formula & space group & case & method & remark & result \\
\hline
CoNiAl2 & P4/mmm & (110) surface, 7.9 Å film & DFT (LDA) & - & ⟨d$_{NN}$⟩ 2.388 Å; distance between the top and bottom atomic planes of the slab 6.161 Å; shortest nearest-neighbor distance 2.342 Å \\
AuCd(11-20) & P-6m2, no. 187 & 7.6 Å film & DFT-PBEsol & - & ⟨d$_{NN}$⟩ 2.819 Å; distance between the top and bottom atomic planes of the slab 6.184 Å; shortest nearest-neighbor distance 2.793 Å \\
In2GaAs2Sb & Imm2 & (010) surface, 13.1 Å film & DFT-PBE & - & ⟨d$_{NN}$⟩ 2.591 Å; distance between the top and bottom atomic planes of the slab 11.24 Å; shortest nearest-neighbor distance 2.498 Å \\
AlSi$_{2}$Y$_{2}$(100) & Immm, no. 71 & 8.1 Å film & DFT-PBEsol & - & ⟨d$_{NN}$⟩ 2.652 Å; distance between the top and bottom atomic planes of the slab 6.235 Å; shortest nearest-neighbor distance 2.401 Å \\
Mo2S2SeTe & Pm & sheet, 2 layers & PBE+D3(BJ) & - & ⟨d$_{NN}$⟩ 2.475 Å; thickness excluding van der Waals radii 10.05 Å; average interlayer distance d 6.511 Å \\
WMo3S8 & Pm & sheet, 2 layers & PBE+D3(BJ) & - & ⟨d$_{NN}$⟩ 2.401 Å; thickness excluding van der Waals radii 9.176 Å; average interlayer distance d 6.035 Å \\
TiTaN & Cmmm & (100) surface, 14.0 Å film & DFT-PBE & - & ⟨d$_{NN}$⟩ 2.085 Å; distance between the top and bottom atomic planes of the slab 13.10 Å; shortest nearest-neighbor distance 2.010 Å \\
Fe$_{2}$PdPt(110) & Pmmm, no. 47 & 4.3 Å film & DFT-PBEsol & - & ⟨d$_{NN}$⟩ 2.505 Å; distance between the top and bottom atomic planes of the slab 2.284 Å; shortest nearest-neighbor distance 2.459 Å \\
AlAs$_{3}$Ga$_{2}$(11-20) & P3m1, no. 156 & 6.0 Å film & DFT-PBEsol & - & ⟨d$_{NN}$⟩ 2.454 Å; distance between the top and bottom atomic planes of the slab 4.511 Å; shortest nearest-neighbor distance 2.438 Å \\
CdS & P63/mmc & (11-20) surface, 3.8 Å film & DFT-PBE & - & ⟨d$_{NN}$⟩ 2.644 Å; distance between the top and bottom atomic planes of the slab 2.478 Å; shortest nearest-neighbor distance 2.644 Å \\
HfSe$_{4}$V & P2/m, no. 10 & 2D sheet, 1 layer & PBE+D3(BJ) & - & ⟨d$_{NN}$⟩ 2.559 Å; thickness excluding van der Waals radii 3.252 Å; unit-cell edge length a 3.537 Å; unit-cell parameter b 6.142 Å \\
Co$_{2}$FePt(110) & Pmmm, no. 47 & 4.2 Å film & DFT-PBEsol & - & ⟨d$_{NN}$⟩ 2.431 Å; distance between the top and bottom atomic planes of the slab 2.172 Å; shortest nearest-neighbor distance 2.391 Å \\
HfMoP$_{2}$(010) & Imm2, no. 44 & 5.1 Å film & DFT-PBE & - & ⟨d$_{NN}$⟩ 2.446 Å; distance between the top and bottom atomic planes of the slab 3.465 Å; shortest nearest-neighbor distance 2.396 Å \\
t-zirconium oxide(100) & - & 5.4 Å film & DFT-r2SCAN & - & ⟨d$_{NN}$⟩ 2.068 Å; distance between the top and bottom atomic planes of the slab 3.852 Å; shortest nearest-neighbor distance 2.045 Å \\
NiO & Fm-3m & (001) surface, 4.1 Å film & DFT-PBEsol & not the ground state & ⟨d$_{NN}$⟩ 2.049 Å; distance between the top and bottom atomic planes of the slab 2.060 Å; shortest nearest-neighbor distance 2.049 Å \\
Hf2NP & R-3m & (11-20) surface, 3.4 Å film & DFT-PBE & - & ⟨d$_{NN}$⟩ 2.174 Å; distance between the top and bottom atomic planes of the slab 2.747 Å; shortest nearest-neighbor distance 2.055 Å \\
Fe & Fm-3m & (001) surface, 10.3 Å film & DFT-PBEsol & doubtful & ⟨d$_{NN}$⟩ 2.339 Å; distance between the top and bottom atomic planes of the slab 8.385 Å; shortest nearest-neighbor distance 2.330 Å \\
HfSnSe3Te & Cm & sheet, 1 layer & PBE+D3(BJ) & - & ⟨d$_{NN}$⟩ 2.719 Å; thickness excluding van der Waals radii 3.458 Å; unit-cell edge length a 3.743 Å; unit-cell parameter b 6.861 Å \\
Pt4O4SeS3 & P3m1 & sheet, 2 layers & rVV10 & - & ⟨d$_{NN}$⟩ 2.254 Å; thickness excluding van der Waals radii 6.979 Å; average interlayer distance d 4.529 Å \\
SSeSn & P3m1, no. 156 & 2D sheet, 1 layer & PBE+D3(BJ) & - & ⟨d$_{NN}$⟩ 2.638 Å; thickness excluding van der Waals radii 3.083 Å; unit-cell edge length a 3.739 Å \\
CdHgSSe(11-20) & P3m1, no. 156 & 4.2 Å film & DFT-r2SCAN & - & ⟨d$_{NN}$⟩ 2.494 Å; distance between the top and bottom atomic planes of the slab 2.713 Å; shortest nearest-neighbor distance 2.456 Å \\
Bi$_{3}$Sb$_{4}$ScSe$_{4}$Te$_{8}$ & - & 2D sheet & DFT-PBE & - & ⟨d$_{NN}$⟩ 2.932 Å; thickness excluding van der Waals radii 7.237 Å; unit-cell edge length a 8.513 Å; unit-cell parameter b 14.77 Å; average nearest-neighbor distance around Bi (CN = 6) 3.099 Å; average nearest-neighbor distance around Sc (CN = 6) 2.878 Å \\
LaMnSi2 & Cmcm & (001) surface, 8.1 Å film & DFT-PBE & - & ⟨d$_{NN}$⟩ 2.543 Å; distance between the top and bottom atomic planes of the slab 6.276 Å; shortest nearest-neighbor distance 2.342 Å \\
C$_{3}$GeSi$_{3}$Sn(11-20) & P3m1, no. 156 & 8.5 Å film & DFT-PBE & - & ⟨d$_{NN}$⟩ 1.959 Å; distance between the top and bottom atomic planes of the slab 8.395 Å; shortest nearest-neighbor distance 1.774 Å \\
Ga$_{3}$Ta$_{2}$(100) & P4/m, no. 83 & 22.1 Å film & DFT-PBEsol & - & ⟨d$_{NN}$⟩ 2.648 Å; distance between the top and bottom atomic planes of the slab 21.17 Å; shortest nearest-neighbor distance 2.595 Å \\
hexagonal rhodium monoboride(10-10) & - & 5.8 Å film & DFT-PBEsol & - & ⟨d$_{NN}$⟩ 2.049 Å; distance between the top and bottom atomic planes of the slab 4.702 Å; shortest nearest-neighbor distance 1.930 Å \\
AlCNb$_{2}$ MAX phase(11-20) & - & 4.7 Å film & DFT-PBE & - & ⟨d$_{NN}$⟩ 2.280 Å; distance between the top and bottom atomic planes of the slab 3.012 Å; shortest nearest-neighbor distance 2.064 Å \\
ordered Sn$_{0.25}$Ge$_{0.75}$Te(010) & Cm, no. 8 & 10.6 Å film & DFT-PBEsol & - & ⟨d$_{NN}$⟩ 2.760 Å; distance between the top and bottom atomic planes of the slab 8.484 Å; shortest nearest-neighbor distance 2.640 Å \\
HgCdSe2 & P3m1 & (11-20) surface, 4.4 Å film & DFT-PBE & - & ⟨d$_{NN}$⟩ 2.600 Å; distance between the top and bottom atomic planes of the slab 2.630 Å; shortest nearest-neighbor distance 2.599 Å \\
C$_{2}$InV(10-10) & P6$_{3}$mc, no. 186 & 14.8 Å film & DFT-PBEsol & - & ⟨d$_{NN}$⟩ 1.943 Å; distance between the top and bottom atomic planes of the slab 13.39 Å; shortest nearest-neighbor distance 1.800 Å \\
MgCdZnTe3 & P63mc & (10-10) surface, 11.6 Å film & DFT-PBEsol & - & ⟨d$_{NN}$⟩ 2.688 Å; distance between the top and bottom atomic planes of the slab 9.849 Å; shortest nearest-neighbor distance 2.524 Å \\
Al$_{3}$Cu$_{2}$ & - & film, in (0001) orientation,, about 10 Å thick, with Co for the outermost Al & DFT-PBEsol & - & ⟨d$_{NN}$⟩ 2.366 Å; thickness excluding van der Waals radii 8.124 Å; nearest-neighbour distance from a substitution site to the rest of the slab 2.331 Å \\